{"formula": "B2Ir2La", "sg": "Fddd, no. 70", "xc": "HSE06", "calculated energy band gap [eV]": 0.00}